First-principles data

Crystal, Symmetry, System, Theory, Remark, Result, lab value
VCl₂I, "Amm2, no. 38", -, PBEsol+DMFT, -, maximum PM-phase persistent d-shell moment 1.986 μ_B; largest equal-time local magnetic moment of any d shell 2.316 μ_B, -
MgZr₄N₅ (magnesium zirconium nitride), "I4/m, no. 87", -, MS0, -, density of states N(E) averaged over approximately E_F ± 0.4 eV 0.213 states/eV per atom, -
NaCl-type indium arsenide, -, "substitutional N impurity at the As site (NAs), on 1 of 16 sublattice sites", mBEEF, doubtful: it includes the strain energy of another functional's geometry, energy of substitution 1.2 eV, -
intermetallic Y₃PtAu₂In₃, "P31m, no. 157", "neutral Y on the In site (YIn), relative to the pure elements, supercell of 27 atoms", SevenNet-0 (machine-learned potential), -, energy of formation 0.1 eV, -
intermetallic BaPtNiAl₅ (100) surface, "Imm2, no. 44", 10.3 Å thick, r²SCAN+rVV10, doubtful: it includes the strain energy of another functional's geometry, surface energy σ 1.5 J/m², -
Bi₂MoO₆ (bismuth molybdenum oxide), "P4₂/mnm, no. 136", "substitutional Ti impurity at the Bi site (TiBi), on 1 of 8 sublattice sites", r²SCAN+rVV10, "doubtful: the moment doesn't fit the electron count, so bands are partly filled on this k-mesh", calculated largest energy gap near the Fermi level 1.030 eV; calculated gap between the highest occupied and lowest unoccupied levels 0.000 eV, "undoped Bi2MoO6 (Pca21): optical gap = 2.66 eV (powder, diffuse reflectance Tauc plot)"
Cu2ZnGeTe4, I-4, "Zr substituting for Zn, 1 in 4", r²SCAN, -, unit cell dimension a 6.065 Å; c 12.14 Å; ⟨d⟩ from the doped site to its 4 NNs 2.774 Å; relative variation of the volume per atom 2.621 %, -
intermetallic Ba₂Al (010) surface, "C2/m, no. 12", 6.8 Å thick, r²SCAN, -, avg. NN distance r_NN 3.251 Å; separation of the film's two opposite outermost atomic planes 6.410 Å; minimum distance between any two atoms 2.682 Å, -